Simulation summary

According to PBEsol on r2SCAN+rVV10 geometries, (Al, Nb) co-doped SrZrO₃ perovskite (1 Al and 1 Nb on Zr sites per 8 f.u.) (stress-free P1̄ structure, most stable ordering found, pseudocubic frame with a ≤ b ≤ c) (remark: not checked against measurements) has an average Born effective charge of Sr along the a axis of 2.54 e, a mean Sr BEC along b of 2.54 e, a mean Born effective charge Z*_cc of Sr of 2.52 e, an average Born effective charge of Zr along the a axis of 5.88 e, a mean Zr BEC along b of 5.89 e and a mean Born effective charge Z*_cc of Zr of 5.98 e.